First-principles data

gaseous W(CO)3(PH3), name: tricarbonyl(phosphine)tungsten by ωB97M-V//ωB97X-D3(BJ) (remark: not checked against measurements) -> vertical IE 7.45 eV, vertical electron affinity EA_v 1.29 eV, AEA 1.41 eV, vertical detachment energy of the anion 1.50 eV
gas-phase EI fragmentation pathway Al(OAc)3 + e⁻ → [Al(OAc)2]⁺ + OAc + 2e⁻ by PBE0-D3(BJ)//ωB97X-D3(BJ) (remark: not checked against measurements) -> thermochemical threshold at 0 K 11.18 eV
gas-phase EI fragmentation pathway RuI(CO)4 + e⁻ → [RuI(CO)3]⁺ + CO + 2e⁻ by r²SCAN-D4//ωB97X-D3(BJ) (remark: not checked against measurements) -> thermochemical threshold at 0 K 9.14 eV
GaN, Ga-site vacancy (V_{Ga}), M_tot = 2 μ_B at q = -1, M_tot = 1 μ_B at q = -2 by DD-r²SCAN -> charge-state transition level (-1/-2) referenced to the VBM 2.12 eV, charge-state transition level (-1/-2) under the CBM 1.57 eV
the gas-phase silylation Ga(CH3)3 + SiHCl3 → Ga(SiCl3)(CH3)2 + CH4 by transition-state theory with Eckart tunneling on r²SCAN-D4//ωB97X-D3(BJ) (remark: not checked against measurements) -> log₁₀ of the rate coefficient in cm³ molecule⁻¹ s⁻¹ at 100 °C in the high-pressure limit -28.8, log₁₀ of the rate coefficient in cm³ molecule⁻¹ s⁻¹ at 200 °C in the high-pressure limit -25.9, log₁₀ of the rate coefficient in cm³ molecule⁻¹ s⁻¹ at 300 °C in the high-pressure limit -23.9, log₁₀ of the rate coefficient in cm³ molecule⁻¹ s⁻¹ at 400 °C in the high-pressure limit -22.5
gaseous AlBr3(C2H4)⁺, doublet, cation of: tribromo(ethylene)aluminium by ωB97X-D3(BJ) -> max. Hirshfeld spin on any one Br atom 0.50, Hirshfeld spin population on the ethylene ligand 0.00
amorphous InGaZnO4, O atom (bonded to 1 In, 1 Ga and 1 Zn; 2.48 Å from the defect) at interstitial H (charge -1; as H on metal; nearest metals Zn at 1.6 Å, Zn at 1.7 Å, Zn at 3.0 Å, Ga at 3.1 Å and Zn at 3.2 Å) by DFT-r2SCAN (remark: not checked against measurements; a learned potential made the glass; usually not the lowest form at this charge; without the cell's charged background, about 0.2 eV higher per unit of positive charge; with the core hole its sign may differ) -> initial-state O 1s core-level binding energy shift relative to the O average in the defect-free film -0.88 eV, initial-state contribution to the O 1s binding energy shift, referenced to the same atom with no defect present -0.15 eV
3-atom W cluster on bare NiSi(010), in the setting Pnma, whose b is the shortest axis, most stable structure found, including reactions with the surface by r²SCAN+rVV10 (remark: may include a change of the surface itself; it reacts with the surface, and a lower structure may well be missing; the thin slab distorts; the surface is metastable, as it has a lower form) -> closest W···W contact within the cluster 2.50 Å, nearest-neighbor distance to a surface Si atom 2.37 Å, Q_Bader of the cluster 0.92 e, cluster-projected net spin moment, Hirshfeld scheme 0.0 Bohr magnetons, adhesion energy relative to the free cluster frozen in its supported geometry (positive = bound) 17.56 eV
CaZn2 in P63/mmc, r2SCAN structure by DFT-HSE06 -> specific Sharvin conductance, (0001) plane 0.476 ×10¹⁵ S/m², specific Sharvin conductance, (10-10) plane 0.463 ×10¹⁵ S/m², specific Sharvin conductance, (11-20) plane 0.490 ×10¹⁵ S/m², specific Sharvin conductance, (10-11) plane 0.505 ×10¹⁵ S/m²
Sn(NMe2)4 adsorbed on AlN(0001), with NH2 on three in four of the top Al atoms and NH3 on the rest, molecular adsorbate, areal density 1.00 nm⁻² by ωB97M-V//r²SCAN+rVV10 (remark: not checked against measurements; the slab has an unscreened polarization field) -> adsorbate binding energy E_b (more negative = stronger binding) -0.82 eV
hydroxylated m-ZrO2(-111), bridging OH coverage 4.5 nm⁻², tricarbonyl(trimethylenemethane)ruthenium adsorbed on a full inhibitor layer of acetylacetone (enol) (bound by Hacac + OH* → C5H7O2* + H2O; 3.0 per nm²), in-plane cell area 1.33 nm², pressure of the gas 10 Pa by transition-state theory on ωB97M-V//r²SCAN+rVV10 (remark: not checked against measurements; with estimated vibrations) -> log10(θ) at adsorption-desorption equilibrium for the intact molecule, 250 °C, reactions ignored -9.4
amorphous HfO2 with 6.7 OH per nm², reaction [C5H7O2]* + HfCp2Cl2 → Cl* + [C5H7O2]Hf(C5H5)2Cl* (HfCp2Cl2 = dichlorobis(cyclopentadienyl)hafnium) at a full inhibitor layer of acetylacetone (enol) (bound by Hacac + OH* → C5H7O2* + H2O; 3.3 per nm²), 1.19 nm² cell by r²SCAN+rVV10 (remark: not checked against measurements; one patch of a glass that a learned potential made) -> adsorbed-product state energy with respect to the isolated reactants 0.04 eV
amorphous In-Zn oxide (In:Zn = 1:5), O atom (bonded to 4 Zn; 3.87 Å from the defect) at interstitial H (charge +1; as a hydroxyl; nearest metals Zn at 2.4 Å, Zn at 2.4 Å, Zn at 2.4 Å, Zn at 2.5 Å and Zn at 2.5 Å) by HSE06 on r²SCAN geometries (remark: such values missed their lab check; a learned potential made the glass) -> ¹⁷O quadrupole coupling constant (C_Q) 2.74 MHz
wurtzite ZnO, stress-free, single domain by DFT (LDA) -> piezoelectric stress coefficient e33 1.32 C/m², piezoelectric stress coefficient e31 -0.69 C/m², piezoelectric stress coefficient e15 -0.53 C/m², effective thin-film piezoelectric coefficient e31,f -1.37 C/m²
ZrH⁻ formation by electron attachment to gas-phase ZrH2 with loss of a neutral hydrogen atom by ωB97M-V//ωB97X-D3(BJ) (remark: not checked against measurements) -> thermochemical threshold at 0 K 2.30 eV
Σ35 (513)[11-2] symmetric tilt grain boundary in diamond-cubic Si by DFT-r2SCAN -> nearest-neighbor Si-Si distance 2.32 Å
HfPtGa in P-62c, r2SCAN-optimized geometry by LAK -> a-axis ρ₀λ figure of merit in the constant-mean-free-path approximation 85.7 ×10⁻¹⁶ Ω m², (ρ₀λ)_c, constant mean free path 19.3 ×10⁻¹⁶ Ω m², ratio λ/⟨σ⟩ of mean free path to direction-averaged conductivity (constant λ) 39.9 ×10⁻¹⁶ Ω m²
Sr-doped, O-deficient tetragonal HfO2 (P42/nmc) with Sr on 6.25% of cation sites and compensating vacancies on 3.12% of O sites, fully relaxed Hf30Sr2O62 supercell, one special quasi-random structure by HSE06 on r²SCAN+rVV10 geometries (remark: not checked against measurements; the tetragonal cell is distorted, and is tetragonal only on average) -> shift of the highest occupied level from its position in the polar Pca2_1 phase, using anion alignment -0.05 eV, CBO with respect to the polar Pca21 phase, aligned at the anions 0.68 eV
a 5-layer stack of MoS2 in AbA BcB AbA BcB CaC stacking, sites lettered from the bottom, anions in capitals by DFT (LDA) (remark: not checked against measurements; the LDA lacks long-range dispersion) -> interlayer binding energy E_b per interface 12.59 meV Å⁻²
gaseous MoCl2(OH)⁺, triplet, cation of: dichloro(hydroxo)molybdenum by ωB97X-D3(BJ) -> Hirshfeld charge on Mo 0.94 e, net charge on each Cl atom from Hirshfeld population analysis 0.01 e, net Hirshfeld charge of the hydroxide ligand 0.05 e, unpaired spin population on molybdenum from Hirshfeld analysis 1.79, per-atom Cl Hirshfeld spin population 0.10, Hirshfeld spin population of the OH ligand -0.01
BaRh3Pb6 in Cmcm, at the r2SCAN equilibrium geometry, lattice constants ordered c < a < b by HSE06 + Boltzmann transport with a constant relaxation time (remark: the same calculation in r2SCAN missed its lab check on Hall coefficients for a constant mean free path; the mean Hall coefficient's sign depends on the scattering that is assumed; so anisotropic that a polycrystal's value can lie far from the mean) -> low-field Hall coefficient R_0 for H ∥ a at T = 295 K 3.42 ×10⁻¹⁰ m³/C, weak-field ordinary Hall coefficient at 295 K with the magnetic field along the b axis 4.43 ×10⁻¹⁰ m³/C, low-field ordinary Hall coefficient R_H at 295 K for B ∥ c 5.22 ×10⁻¹⁰ m³/C, orientation-averaged normal Hall coefficient at 295 K (low field, negative for n-type conduction) 4.35 ×10⁻¹⁰ m³/C
vitreous TiO2, reaction Ti-O + HF → Ti-F + H-O of one molecule with one Ti-O bond, at one 1.79 Å bond picked for a low product, with the attacked Ti bonded to 5 O, and the leaving O to 2 Ti at an angle of 138° to the bond, with the molecule beside it, before it reacts by r²SCAN+rVV10 (remark: a learned potential made the glass; other bonds change too) -> net charge on the attacked Ti by Bader partitioning 2.29 e, q_Bader(leaving O) -1.05 e, QTAIM charge of the molecule's F atom -0.80 e, QTAIM charge of the transferred H atom 0.75 e
bcc W(110)/O/bcc W(110) junction with 28.2 O atoms per nm², layers listed bottom to top, close-packed directions aligned by PBEsol + SOC + Landauer transport (remark: the same calculation in r2SCAN missed its lab check on sharp joins of pure metals; an idealized interface; a lower structure may exist) -> specific resistance 100 fΩ m², mean probability of electron backscattering at the interface 98.7 %, Landauer conductance per unit area 0.009836 ×10¹⁵ S/m²
2H-MoTe2, Cl-for-Te substitution (Cl_{Te}) by r²SCAN+rVV10 with HSE06 band edges (remark: a further charge may be stable; this method missed its lab check) -> highest stable charge state 1 e, lowest stable net charge 0.00 e
CO adsorbed on Si-terminated C54-TiSi2(111) precovered with 13.2 Si per nm², 1.36 nm² cell by RPBE//rev-vdW-DF2 (remark: the same calculation in rev-vdW-DF2 missed its lab check on clean surfaces; the surface itself rearranges; the search may have missed a lower arrangement of the layer) -> adsorption energy ΔE_ads (exothermic negative) -0.04 eV, shift in adsorption energy vs. the clean surface (positive if weaker) 0.86 eV
gaseous Sc(MeCp)3, N2 bath gas at 100 Pa, reactant at 10 Pa by unimolecular rate theory on ωB97M-V//PBE0-D3(BJ) (remark: this method missed its lab check on main-group rates; faster routes may be missing) -> log10 of an upper bound on the total one-step unimolecular decomposition rate in s⁻¹ at 100 °C -14.6, log10 of an upper bound on the total one-step unimolecular decomposition rate in s⁻¹ at 200 °C -8.9, log10 of an upper bound on the total one-step unimolecular decomposition rate in s⁻¹ at 300 °C -5.0, log10 of an upper bound on the total one-step unimolecular decomposition rate in s⁻¹ at 400 °C -1.7, minimum possible temperature for the overall single-step unimolecular decomposition rate to reach 0.01 s⁻¹ 390 °C
gas-phase dissociative electron attachment e⁻ + mmp → CH3OCH2C(CH3)2⁻ (as loosely held pieces) + O, parent molecule: 1-methoxy-2-methyl-2-propoxyl radical by r²SCAN-D4//ωB97X-D3(BJ) (remark: not checked against measurements) -> thermochemical threshold at 0 K 3.07 eV
amorphous SiO2 with 4.1 OH/nm², reaction [C6H4N3]* + Mo(CO)6 → [C6H4N3]Mo(CO)5* + CO at a full inhibitor layer of benzotriazole (bound by benzotriazole + OH* → C6H4N3* + H2O; 2.1 per nm²), less one molecule per cell,, cell footprint 1.45 nm² by r²SCAN+rVV10 (remark: not checked against measurements; from a constrained structure, not a true saddle; one patch of a glass that a learned potential made; the reference layer relaxed to a lower form; the slab has a lower form) -> transition-state energy referenced to the reactants at infinite separation 0.89 eV, activation barrier relative to the adsorbed state 1.47 eV
B at the fcc Rh Σ5 (210)[001] symmetric tilt GB, 1 solute atom per 0.81 nm² by RPBE (remark: only its sign in r2SCAN was checked against measurements) -> Rice-Wang change in work of separation per solute atom, solute at its most stable site on either fracture surface (negative if embrittling) 0.27 eV
O2 adsorbed on Ni-terminated δ-Ni2Si(100) (axes b < a < c) by detailed balance with unit sticking on RPBE//rev-vdW-DF2 (remark: the same calculation in rev-vdW-DF2 missed its lab check on binding energies; some starts fell apart, so it may be short-lived) -> base-10 logarithm of the desorption rate constant in s⁻¹ at 200 °C 4.5, base-10 logarithm of the desorption rate constant in s⁻¹ at 300 °C 6.5, base-10 logarithm of the desorption rate constant in s⁻¹ at 400 °C 7.9
the gas-phase dissociative electron attachment e⁻ + Mo(O2CH) → Mo⁻ + O2CH by PBE0-D3(BJ)//ωB97X-D3(BJ) (remark: not checked against measurements) -> thermochemical threshold at 0 K 3.16 eV
vacuum-separated Hf0.5Zr0.5O2 (011) slab containing 8 cation planes and constructed from the non-centrosymmetric orthorhombic structure (space group Pca2_1), polarization along the c axis, alternating Hf/Zr layers, coverage of 4 H2O per 37 Å² on each surface by r²SCAN+rVV10 (remark: not checked against measurements) -> average cation Bader charge in cation layer 7 (counted from the positive polar surface) 2.67 e, average cation Bader charge in cation layer 8 (counted from the positive polar surface) 2.69 e